First-principles data

[HISS+SOC] ordered Cd0.8Zn0.2S0.8Se0.2(100) surface (Imm2, #44), 8.1 Å thin film: electron affinity = 3.80 eV
[hybrid DFT (HSE06)] Cs1 Cu1 Na2 S2(100) surface (I4/mmm, #139), 7.4 Å thin film (remark: doubtful: the cells may differ in a second way, such as a distortion that only some of them made, so their differences needn't come from the stated change): electron affinity = 1.97 eV